Simulation summary

Compound  Symmetry  Case  Functional  Theoretical band gap E_g [eV]  lab value
MgZr4Zn  P4/mmm  -  SCAN+rVV10  0.00  -
CoNi2InSb  P-6m2  (11-20) surface, 8.2 Å film  PBEsol  0.00  -
CdIn4As4Se  R3m  -  HSE06  0.37  -
Na2Li2SrP2(11-20) slab  R-3m  4.4-Å-thick slab  HSE12s  1.08  -
Sr4Ni4Sn2Si3Ge3  Cm  -  HSEsol  0.00  -
BaCaSb  P4/nmm  -  r²SCAN+D3(BJ)+SOC  0.00  -
CoB(110) slab  I4_1/amd  6.2-Å-thick slab  LDA  0.00  bulk CoB (Pnma): band gap = 0 eV (a metal, no gap)
monoclinic HfO2(110) slab  -  3.6-Å-thick slab  TM  3.91  bulk HfO2 (monoclinic, P21/c): band gap = 6.0 eV (approximate)
BiBO3(100) slab  P2_1/c  12.4-Å-thick slab  HSE06  4.86  -
Ag3Ga2  R-3  -  HSE06  0.00  -
Au2Al  Fmmm  -  PBEsol  0.00  Au2Al (phase not stated): band gap = 0 eV (metallic, no gap)
CaAg2GeSi(100) slab  I4mm  6.4-Å-thick slab  HSE03  0.00  -
ScTi2N2  Immm  -  HSE06  0.00  -
Ga6N2As3Sb  Pmm2  -  HSE06  0.00  -
YScO3  Pmn2_1  -  LDA  2.12  YScO3 (amorphous): band gap = 6.0 eV (film)
BaYCuSe3  P2_1/m  -  HISS  1.86  -
LaScNiP2(10-10) slab  P6_3mc  13.8-Å-thick slab  HISS+SOC  0.00  -
Pt4SnGe3Se4  P1  -  r²SCAN0  1.68  -
Hf2Si  P-62m  (10-10) surface, 12.5 Å film  vdW-DF2  0.00  -
Hf2N  Pnnm  -  HSE06  0.00  -
Mg3BeGe4P8  C2  -  GW (G0W0 from r²SCAN)  1.98  -
RbKN6  I422  -  GW (G0W0 from r²SCAN)  7.28  -
LaRh2Pt3  Cmmm  -  HSE12s  0.00  -
YTaN2(10-10) slab  R-3m  5.6-Å-thick slab  N12  0.00  -